First-principles data

## wurtzite aluminium nitride, Sc–Be defect pair (Sc_{Al}–Be_{Al}), charge 0, spin 1/2, about C1 symmetry, nucleus: Al with 4 N at 1.87 to 1.90 Å, 1.88 Å from the atom with the most spin, the higher in isotropic coupling's size of 2 such
r²SCAN on HSE06 geometries results
quadrupole coupling constant CQ(²⁷Al): 4.79 MHz
spin density integrated over the atom's Voronoi cell: -0.003 electrons